Calculated properties

formula  symmetry  system  measured  method  result
defect chalcopyrite HgAl2Se4  -  -  bulk modulus 66 GPa (defect chalcopyrite, second-order Birch-Murnaghan fit, high-pressure X-ray diffraction)  GGA-PBEsol  compression modulus 37 GPa
PtZnAgSb  F-43m  -  -  GGA-PBEsol  atomic volume 17.5 Å^3/atom
SrRhGa intermetallic  P4/nmm  +1.5% biaxial strain in the (001) plane  -  DFT-LDA  D(E) averaged from about 0.2 eV below to about 0.2 eV above EF 0.272 states/eV per atom; energy difference ΔE with respect to the unstrained lattice 4.272 meV per atom; mean in-plane stress σ∥ (positive = tensile) 2.028 GPa
hafnium titanium germanide (HfTiGe)  I4/mmm  -  -  r²SCAN  atomic volume 17.6 Å^3/atom
MgCd3TeS2Se  Pm  -  -  PET-MAD-S 1.6 (machine-learned potential)  Hill shear modulus 14.71 GPa; Young's modulus (Voigt–Reuss–Hill average) 40.15 GPa; highest phonon frequency at q = 0 for the cell used in the calculation 352.0 1/cm; mixing energy relative to MgCd3S3Se and MgCd3Te3Se in the Pm structure 22.48 meV per atom; Poisson's ratio (Voigt–Reuss–Hill average) 0.365; speed of sound (longitudinal, polycrystalline) 3.834 km s⁻¹
V8Pt intermetallic  I4/mmm  -  -  MACE-MPA-0 (machine-learned potential)  Hill shear modulus 59.38 GPa; Young's modulus (Voigt–Reuss–Hill average) 162.8 GPa; C11 313.1 GPa; C12 164.1 GPa; C13 164.1 GPa; C33 287.3 GPa
Sn5Se3Te2  Immm  on the lattice of Pb5Se3Te2  -  PET-OMat-S (machine-learned potential)  lowest Γ-point phonon frequency excluding acoustic modes (imaginary reported as negative) -73.64 1/cm
LuGaCO  R-3m  -  -  GGA-PBEsol  C13 98.03 GPa; C33 272.6 GPa; C44 89.81 GPa; Poisson's ratio (Voigt–Reuss–Hill average) 0.239; speed of sound (longitudinal, polycrystalline) 5.880 km s⁻¹; shear sound speed (polycrystalline) 3.443 km s⁻¹
Ba2CoZnO2Se2  P3m1  on the lattice of Sr2CoZnO2Se2  -  GGA-PBEsol  lowest Γ-point phonon frequency excluding acoustic modes (imaginary reported as negative) 61.43 1/cm
magnesium cadmium oxide (Mg3CdO4)  P-6m2  -  -  GGA-PBEsol  atomic volume 12.4 Å^3/atom
strontium calcium scandium oxide (SrCaSc4O8)  F-43m  +2.25% biaxial strain in the (110) plane, other dimensions held  -  rigid-ion Morse (force field)  lowest Γ-point phonon frequency excluding acoustic modes (imaginary reported as negative) 141.9 1/cm
sodium silver indium chloride (NaAg2InCl6)  R3  -3% biaxial strain in the (0001) plane  -  GGA-PBEsol  atomic volume 23.2 Å^3/atom